DFT results

| compound | symmetry | system | method | electron work function [eV] |
|---|---|---|---|---|
| Mn2Ti | P63/mmc, #194 | (10-11) surface, outermost layer TiMn, subsurface Mn | r2SCAN | 4.0 |
| InMgDy | P-62m, #189 | (11-21) surface, outermost layer MgIn, subsurface Dy | r2SCAN | 3.8 |